{"formula": "KNaLiP7", "sg": "P212121", "xc": "r2SCAN meta-GGA", "magnetic moment [μB per atom]": 0.00}
{"formula": "rhombohedral CdGa₄Bi₄S", "sg": "No. 160", "xc": "r²SCAN+rVV10", "bulk modulus [GPa]": 47}
{"formula": "LiBTe2", "sg": "I-42d", "case": "temperature: 300", "xc": "r²SCAN+rVV10", "lattice thermal conductivity in its best direction at 300 K by the Boltzmann equation in r2SCAN [W/(m K)]": 7.70, "mean lattice thermal conductivity with one isotope of each element at 300 K by the Boltzmann equation in r2SCAN [W/(m K)]": 7.17, "share of the heat-carrying phonons' scattering that is by four-phonon collisions at 300 K by the Boltzmann equation in r2SCAN [%]": 9.1, "free path beyond which half of the heat is carried at 300 K by the Boltzmann equation in r2SCAN [nm]": 64.8, "lattice thermal conductivity along a at 300 K by the Boltzmann equation in r2SCAN [W/(m K)]": 6.53, "lattice thermal conductivity along b at 300 K by the Boltzmann equation in r2SCAN [W/(m K)]": 6.53}
{"formula": "tetragonal Sr₆AuAl₇O₁₆", "sg": "No. 122", "xc": "HSE06 hybrid DFT", "theoretical band gap [eV]": 3.53}
{"formula": "rhombohedral PbBiSbTe", "sg": "No. 160", "case": "temperature: 300, bands: hse06, doping: 19", "xc": "Boltzmann transport with scattering in proportion to the density of states (r²SCAN's bands fitted to HSE06's, with spin-orbit coupling)", "Seebeck coefficient with 10¹⁹ electrons per cm³ at 300 K, with scattering in proportion to the density of states [μV/K]": -20, "Seebeck coefficient with 10¹⁹ holes per cm³ at 300 K, with scattering in proportion to the density of states [μV/K]": 41}
{"formula": "ZnRh2Se4", "sg": "Fd-3m", "case": "(100) surface", "xc": "r²SCAN+rVV10", "surface energy [J/m²]": 0.98}
{"formula": "orthorhombic Mg₂HgS₃", "sg": "No. 43", "xc": "derived from AMSET without the carriers' screening of phonons (r²SCAN's bands fitted to HSE06's, with spin-orbit coupling), and from the phonons' Boltzmann equation (r²SCAN)", "peak figure of merit with holes at 900 K for the lattice scaled from 300 K": 0.61}
{"formula": "FeRu5B12", "sg": "P-62m", "xc": "DFT (PBEsol)", "volume [Å³ per atom]": 8.6}